Calculated properties

According to DFT (PBE), substitutional nitrogen (NGe) in 2H-Ge (doped with 25% nitrogen and biaxially strained by -2% in the (0001) plane) has an a-axis lattice constant of 3.983 Å, a unit-cell parameter c of 5.687 Å, a mean dopant-site bond length (CN = 4) of 2.227 Å and a volume change per atom of -15.61 %.

At the PET-OMat-S (machine-learned potential) level, a neutral thallium interstitial (Tl_i) in rock-salt BrTl in Fm-3m, No. 225 (Br-rich environment, 32 atoms per supercell) shows a defect formation energy of 2.85 eV.

According to DFT-LDA, Hf2SeTe3 in P3m1, No. 156 has a D(E) averaged from about 0.4 eV below to about 0.4 eV above EF of 0.439 states/eV per atom.

According to DFT-LDA, a cobalt dopant on a copper site (CoCu) in pyrite CuS2 (substitution level 1/8) has a D(E) averaged from about 0.4 eV below to about 0.4 eV above EF of 0.472 states/eV per atom.

At the MACE-MPA-0 (machine-learned potential) level, Fe3Co in Cmmm shows a V/N of 11.7 A^3/atom.

According to MACE-MPA-0 (machine-learned potential), the (110) facet of Pb3SeTe2 in I4/mmm, No. 139 (6.3 Å thin film) has an E_surf of 0.09 J m⁻².

At the DFT (PBE) level, AlGaSb2 in P-4m2, No. 115 shows a B0 of 47 GPa.

According to optB88-vdW, a sulfur dopant on an arsenic site (SAs) (site 4 of 4) in AlAs2Ga in P1, No. 1 (substitution level 1/16) (remark: doubtful: it includes the strain energy of another functional's geometry) has an energy of substitution of -0.05 eV.

At the DFT (PBEsol) level, a (100)-oriented film of BaClH (approx. thickness 9 Å, Pb instead of the outermost Ba) shows a calculated smallest direct gap of 2.214 eV.

At the DFT (PBEsol) level, the (100) facet of Te8WZr in P422, No. 89 (13.0 Å thin film) shows an average nearest-neighbour interatomic distance of 2.837 Å, a film thickness measured between the outermost atomic centers of 10.61 Å and a shortest interatomic distance d_min of 2.800 Å.

At the DFT (PBEsol) level, the (001) facet of PVZr in Pnma, No. 62 (15.6 Å thin film) shows an E_surf of 2.52 J m⁻².

According to DFT (PBEsol), Co3Fe in Pm-3m, No. 221 has a V/N of 10.6 A^3/atom.